compound, symmetry, system, theory, remark, result
surface reaction Ti(HF)NF_ads → TiNF_ads + HF_ads at the N/Ti-terminated (100) surface of TiN, -, -, RPBE//rev-vdW-DF2, freeing the products takes more than this barrier; a reactant or product has no intact minimum, reaction barrier measured from the adsorbed reactant 0.25 eV
beta-Si3N4, -, "Y_Si defect, charge -2, spin 1/2, about Cs symmetry, nucleus: Si with 4 N at 1.71 to 1.74 Å, 4.63 Å from the atom with the most spin", hybrid DFT (HSE06), this charge is never the stable one, site spin magnetisation (Voronoi-cell integration) 0.027 electrons; PAW-sphere s spin population of the atom 0.010 electrons; Np↑ − Np↓ in the atom's PAW sphere 0.013 electrons; integrated d spin density inside the atomic PAW sphere 0.002 electrons
bixbyite In2O3, Ia-3, "Zn on In's site next to interstitial H, charge +1, spin 1/2, on the In site with 6 O at a mean 2.19 Å, about C1 symmetry, nucleus: In with 6 O at 2.12 to 2.27 Å, 2.27 Å from the atom with the most spin", PBEsol on HSE06 geometries, -, NQCC of ¹¹⁵In 159 MHz; site spin magnetisation (Voronoi-cell integration) -0.004 electrons
isolated Kr⁰–Os⁰ atom pair, -, "lowest electronic state found, relative to the separate atoms", scalar-relativistic ωB97M-V, "not checked against measurements; lacks spin-orbit coupling, which matters here", interaction energy at a separation of 3 Å 0.202 eV; interaction energy at a separation of 3.25 Å 0.080 eV
anatase TiO2, -, "(001) film at +1% biaxial strain, space group I41/amd, the ideal anatase cell's axes a ≤ b", r2SCAN+rVV10, this method missed its lab check; r2SCAN+rVV10 missed a lab check of how strain shifts anatase's soft mode, soft TO mode frequency for E ∥ a 214 cm⁻¹; wavenumber of the soft transverse optical phonon polarised along b 214 cm⁻¹; soft-mode frequency along the c axis 348 cm⁻¹; proportion of the ionic dielectric response along a arising from the soft phonon 0.90; ratio of the soft-mode dielectric strength to the ionic permittivity along b 0.90; soft-mode fraction of the ionic dielectric constant along c 1
amorphous Ga2O3, -, "O atom (bonded to 3 Ga; 2.33 Å from the defect) at an O vacancy (charge +2; the missing O was bonded to 3 Ga; nearest metals Ga at 2.4 Å, Ga at 2.5 Å, Ga at 2.6 Å, Ga at 3.5 Å and Ga at 3.5 Å)", DFT (r2SCAN), such values missed their lab check; a learned potential made the glass; includes a lasting rearrangement of the glass, ¹⁷O QCC (C_Q) 3.76 MHz; EFG tensor asymmetry 0.16
amorphous indium gallium oxide (In:Ga = 1:5 in atomic ratio) with interstitial hydrogen, -, 180-atom sample no. 1, DD-PBE0, a learned potential made the glass; not checked against measurements, "+1/-1 charge-state transition level measured downward from the CBM (each charge at its preferred site, non-hydride configurations excluded at -1) 0.00 eV; Ec − E(+1/-1), lowest-energy site for each charge state 0.08 eV"
adsorbed Ta(C2H5)I4 on Al-terminated Al3Ta(110), -, -, rev-vdW-DF2, this method missed its lab check, "formation energy referenced to solid Ta and gas-phase CH4, HI and H2 -3.59 eV"